Simulation summary

Within r2SCAN, an In atom (bonded to 5 O; 3.79 Å from the defect) at interstitial H (charge -1; as H on metal; nearest metals In at 1.9 Å, In at 2.0 Å, In at 2.9 Å, In at 3.1 Å and In at 3.3 Å) in amorphous In-Zn oxide (In:Zn = 5:1) (remark: such values missed their lab check, which had only other elements; a learned potential made the glass; usually not the lowest form at this charge; includes a lasting rearrangement of the glass) is found to have a ¹¹⁵In quadrupole coupling C_Q (eQV_zz/h) of 223 MHz and an electric-field-gradient (EFG) asymmetry η of 0.46.